Calculated properties

| crystal | symmetry | case | functional | WF [eV] |
|---|---|---|---|---|
| (100)-oriented ThCr2Si2-type TbIr2Si2 surface | - | 6.1 Å thick layer | GGA-PBEsol | 4.37 |
| (001)-oriented Ta2Nb2Ru surface | I4/mmm, tetragonal | 16.3 Å thick layer | HSE | 4.16 |
| (110)-oriented Fe2CoNi4 surface | I4/mmm, tetragonal | 8.7 Å thick layer | r2SCAN+rVV10 | 4.68 |
| CoPdP | P4/nmm | (100) surface, 5.3 Å film | HSE | 4.87 |
| (100)-oriented NbPd8 surface | I4/mmm, tetragonal | 16.5 Å thick layer | rev-vdW-DF2 | 4.87 |
| NbTi2Te6 | C2/m, monoclinic | ultrathin sheet, 1 layer thick | MS-PBEl | 4.62 |
| (110)-oriented Sc5IrNi4 surface | P4/mmm, tetragonal | 4.4 Å thick layer | GGA-PBEsol | 3.36 |
| (010)-oriented CaMgNi2In4 surface | Amm2, orthorhombic | 10.5 Å thick layer | N12 | 3.58 |